Simulation summary

Crystal & Case & Method & Minimum adsorbate–surface N–Mo distance [Å] & Minimum adsorbate–surface O–Mo distance [Å] & d(N–O) in the adsorbate [Å] \\
\hline
NO on (CH$_3$)$_3$CN-precovered Mo(110) (2.9 (CH$_3$)$_3$CN/nm²) & 1.75 nm² cell & rev-vdW-DF2 & 1.99 & 2.08 & 1.47 \\